1. triclinic NaC4N3 [P-1]: r2SCAN + SOC energy separation of the spin-split valence bands 0.00 meV, spin-splitting parameter α of the valence band 0.00 eV Å, energy separation of the spin-split conduction bands 0.00 meV, spin-splitting coefficient α for conduction electrons 0.00 eV Å
2. Li2CeBr6 [P-31c]: r2SCAN + SOC energy separation of the spin-split valence bands 0.00 meV, spin-splitting parameter α of the valence band 0.00 eV Å, energy separation of the spin-split conduction bands 0.00 meV, spin-splitting coefficient α for conduction electrons 0.00 eV Å
3. rhombohedral KCuAl2Cl8 [R-3]: r2SCAN + SOC energy separation of the spin-split valence bands 0.00 meV, spin-splitting parameter α of the valence band 0.00 eV Å, energy separation of the spin-split conduction bands 0.00 meV, spin-splitting coefficient α for conduction electrons 0.00 eV Å
4. trigonal RbSrSbCl6 [P312]: r2SCAN + SOC energy separation of the spin-split valence bands 0.00 meV, energy separation of the spin-split conduction bands 220 meV
5. trigonal RbLaCdCl6 [P-31c]: r2SCAN + SOC energy separation of the spin-split valence bands 0.00 meV, spin-splitting parameter α of the valence band 0.00 eV Å, energy separation of the spin-split conduction bands 0.00 meV, spin-splitting coefficient α for conduction electrons 0.00 eV Å
6. SrB2O4 [Pbcn]: r2SCAN + SOC energy separation of the spin-split valence bands 0.00 meV, spin-splitting parameter α of the valence band 0.00 eV Å, energy separation of the spin-split conduction bands 0.00 meV, spin-splitting coefficient α for conduction electrons 0.00 eV Å
7. triclinic RbGaSn2F8 [P-1]: r2SCAN + SOC energy separation of the spin-split valence bands 0.00 meV, spin-splitting parameter α of the valence band 0.00 eV Å, energy separation of the spin-split conduction bands 0.00 meV, spin-splitting coefficient α for conduction electrons 0.00 eV Å
8. monoclinic ZrGeCl6 [C2/m]: r2SCAN + SOC energy separation of the spin-split valence bands 0.00 meV, spin-splitting parameter α of the valence band 0.00 eV Å, energy separation of the spin-split conduction bands 0.00 meV, spin-splitting coefficient α for conduction electrons 0.00 eV Å
9. monoclinic C12H10N2O4SZn [C2/c]: r2SCAN + SOC energy separation of the spin-split valence bands 0.00 meV, spin-splitting parameter α of the valence band 0.00 eV Å, energy separation of the spin-split conduction bands 0.00 meV, spin-splitting coefficient α for conduction electrons 0.00 eV Å
10. triclinic C15H12MoN2O6 [P-1]: r2SCAN + SOC energy separation of the spin-split valence bands 0.00 meV, spin-splitting parameter α of the valence band 0.00 eV Å, energy separation of the spin-split conduction bands 0.00 meV, spin-splitting coefficient α for conduction electrons 0.00 eV Å
11. ZnMn2O8 [P-3]: r2SCAN + SOC energy separation of the spin-split valence bands 0.00 meV, spin-splitting parameter α of the valence band 0.00 eV Å, energy separation of the spin-split conduction bands 0.00 meV, spin-splitting coefficient α for conduction electrons 0.00 eV Å
12. monoclinic NaYSn2Br8 [P2/m]: r2SCAN + SOC energy separation of the spin-split valence bands 0.00 meV, spin-splitting parameter α of the valence band 0.00 eV Å, energy separation of the spin-split conduction bands 0.00 meV, spin-splitting coefficient α for conduction electrons 0.00 eV Å
13. monoclinic AcAsO3 [P2_1/m]: r2SCAN + SOC energy separation of the spin-split valence bands 0.00 meV, spin-splitting parameter α of the valence band 0.00 eV Å, energy separation of the spin-split conduction bands 0.00 meV, spin-splitting coefficient α for conduction electrons 0.00 eV Å
14. tetragonal MgSe [P4_2/mnm]: r2SCAN + SOC energy separation of the spin-split valence bands 0.00 meV, spin-splitting parameter α of the valence band 0.00 eV Å, energy separation of the spin-split conduction bands 0.00 meV, spin-splitting coefficient α for conduction electrons 0.00 eV Å
15. tetragonal LiThNS [P4/nmm]: r2SCAN + SOC energy separation of the spin-split valence bands 0.00 meV, spin-splitting parameter α of the valence band 0.00 eV Å, energy separation of the spin-split conduction bands 0.00 meV, spin-splitting coefficient α for conduction electrons 0.00 eV Å
16. trigonal Ba3CdTi2O8 [P-3m1]: r2SCAN + SOC energy separation of the spin-split valence bands 0.00 meV, spin-splitting parameter α of the valence band 0.00 eV Å, energy separation of the spin-split conduction bands 0.00 meV, spin-splitting coefficient α for conduction electrons 0.00 eV Å
17. orthorhombic K3OCl [Pnma]: r2SCAN + SOC energy separation of the spin-split valence bands 0.00 meV, spin-splitting parameter α of the valence band 0.00 eV Å, energy separation of the spin-split conduction bands 0.00 meV, spin-splitting coefficient α for conduction electrons 0.00 eV Å
18. C12H24CaCl2N6O7 [C2]: r2SCAN + SOC energy separation of the spin-split valence bands 0.00 meV, energy separation of the spin-split conduction bands 0.00 meV
19. trigonal HgAlSeBr [P3m1]: r2SCAN + SOC energy separation of the spin-split valence bands 13 meV, energy separation of the spin-split conduction bands 0.00 meV, spin-splitting coefficient α for conduction electrons 0.12 eV Å
20. orthorhombic LiZnCl3 [Cmc2_1]: r2SCAN + SOC energy separation of the spin-split valence bands 0.00 meV, energy separation of the spin-split conduction bands 0.00 meV
21. monoclinic CeAgO(AsO4) [C2/c]: r2SCAN + SOC energy separation of the spin-split valence bands 0.00 meV, spin-splitting parameter α of the valence band 0.00 eV Å, energy separation of the spin-split conduction bands 0.00 meV, spin-splitting coefficient α for conduction electrons 0.00 eV Å
22. rhombohedral Sr2BiIn3O8 [R3m]: r2SCAN + SOC energy separation of the spin-split valence bands 1 meV, energy separation of the spin-split conduction bands 140 meV, spin-splitting coefficient α for conduction electrons 0.84 eV Å
23. rhombohedral Na4H3Cl [R-3m]: r2SCAN + SOC energy separation of the spin-split valence bands 0.00 meV, spin-splitting parameter α of the valence band 0.00 eV Å, energy separation of the spin-split conduction bands 0.00 meV, spin-splitting coefficient α for conduction electrons 0.00 eV Å
24. monoclinic LaAs3S6 [P2_1/m]: r2SCAN + SOC energy separation of the spin-split valence bands 0.00 meV, spin-splitting parameter α of the valence band 0.00 eV Å, energy separation of the spin-split conduction bands 0.00 meV, spin-splitting coefficient α for conduction electrons 0.00 eV Å
25. tetragonal Na4SiS4 [P-42_1c]: r2SCAN + SOC energy separation of the spin-split valence bands 0.00 meV, energy separation of the spin-split conduction bands 0.00 meV
26. rhombohedral Rb6SnBr8 [R-3]: r2SCAN + SOC energy separation of the spin-split valence bands 0.00 meV, spin-splitting parameter α of the valence band 0.00 eV Å, conduction-band split-off energy 0.35 eV, energy separation of the spin-split conduction bands 0.00 meV, spin-splitting coefficient α for conduction electrons 0.00 eV Å
27. monoclinic Ca5Sn2N6 [C2/m]: r2SCAN + SOC energy separation of the spin-split valence bands 0.00 meV, spin-splitting parameter α of the valence band 0.00 eV Å, energy separation of the spin-split conduction bands 0.00 meV, spin-splitting coefficient α for conduction electrons 0.00 eV Å
28. monoclinic CsTlSe4 [Cm]: r2SCAN + SOC energy separation of the spin-split valence bands 150 meV, energy separation of the spin-split conduction bands 110 meV
29. C9H4Cl6O4 [P21]: r2SCAN + SOC energy separation of the spin-split valence bands 0.00 meV, energy separation of the spin-split conduction bands 0.00 meV
30. monoclinic NaSbI4 [C2/m]: r2SCAN + SOC energy separation of the spin-split valence bands 0.00 meV, spin-splitting parameter α of the valence band 0.00 eV Å, energy separation of the spin-split conduction bands 0.00 meV, spin-splitting coefficient α for conduction electrons 0.00 eV Å
31. orthorhombic NH4LiBeF4 [Pna2_1]: r2SCAN + SOC energy separation of the spin-split valence bands 0.00 meV, energy separation of the spin-split conduction bands 0.00 meV
32. KBe2AsH2 [Cmcm]: r2SCAN + SOC energy separation of the spin-split valence bands 0.00 meV, spin-splitting parameter α of the valence band 0.00 eV Å, energy separation of the spin-split conduction bands 0.00 meV, spin-splitting coefficient α for conduction electrons 0.00 eV Å